formula  system  functional  remark  quadrupole coupling C_Q of ⁶⁷Zn [MHz]  field-gradient asymmetry η
non-crystalline In–Ga–Zn oxide with [In]:[Ga]:[Zn] = 5:1:3  Zn atom (bonded to 5 O at 1.98 to 2.30 Å), defect-free, quenched sample 1  r2SCAN  such values missed their lab check; a learned potential made the glass  17.9  0.66